Simulation summary

NbPdAl (I4mm, no. 107) (cell parameters taken from NbPdGa) was studied in AM05, where its electronic DOS in a window of about ±0.2 eV centered on the Fermi energy equals 0.343 states/eV per atom and its average Fermi velocity equals 5.129 10⁵ m/s. ZnCd2Al2Se6 (P1, no. 1) was studied in r2SCAN, where its mean electronic dielectric constant ε∞ equals 5.679 and its polarization-averaged long-wavelength refractive index equals 2.383. GaAlSeS (P3m1, no. 156) was studied in TASK, where its calculated band-gap energy equals 2.41 eV. Within SevenNet-l3i5 (machine-learned potential), Li2AlGaI8 (C2, no. 5) (uniaxial strain ∥ [001]: +0.75%) is found to have a strain energy of 0.035 meV atom⁻¹ and a uniaxial tensile stress (negative in compression) of 0.033 GPa.